Calculated properties

Crystal  Space group  Case  Method  Remark  Isotropic ⁶⁹Ga hyperfine coupling a [MHz]  Axial ⁶⁹Ga hyperfine coupling b (A∥ = a + 2b) [MHz]
wurtzite GaN  P63mc  interstitial O, charge -1, spin 1/2, about Cs symmetry, nucleus: Ga with 5 N at 1.97 to 2.27 Å, 2.27 Å from the atom with the most spin  r²SCAN on HSE06 geometries  this charge is never the stable one; the isotropic part lacks core polarization; in a test radical the isotropic part was over 25% off the all-electron value  -97.8  6.21
beta-Ga2O3  C2/m  C on O's site next to a vacancy of O, charge +1, spin 1/2, on the O site with 3 Ga at a mean 1.91 Å and the O site with 4 Ga at a mean 2.01 Å, about Cs symmetry, nucleus: Ga with 4 O at 1.84 to 1.88 Å, 3.17 Å from the atom with the most spin  DD-PBE0 on HSE06 geometries  this charge is never the stable one; the isotropic part lacks core polarization  -12.3  0.45
InGaZnO4  P2/m  Li dopant on a Zn site, Ga and Zn ordered in rows, charge +1, spin 1, about C1 symmetry, nucleus: Ga with 5 O at 1.85 to 2.10 Å, 1.98 Å from the atom with the most spin, mean of 2 alike  HSE06  the isotropic part lacks core polarization  -32.2  -0.51
zinc-blende GaP  F-43m  interstitial Ga, charge +2, spin 1/2, about Td symmetry, nucleus: Ga with 4 P at 2.33 to 2.47 Å and 1 Ga at 2.87 Å, 2.87 Å from the atom with the most spin, mean of 6 alike  PBEsol on HSE06 geometries  the isotropic part lacks core polarization  121  3.37
zinc blende GaAs  F-43m  interstitial H atom next to the As vacancy, charge +1, spin 1/2, about Cs symmetry, nucleus: Ga with 1 H at 1.60 Å and 3 As at 2.45 to 2.46 Å, 3.94 Å from the atom with the most spin  r²SCAN on HSE06 geometries  this charge is never the stable one; the isotropic part lacks core polarization; in a test radical the isotropic part was over 25% off the all-electron value  388  13.1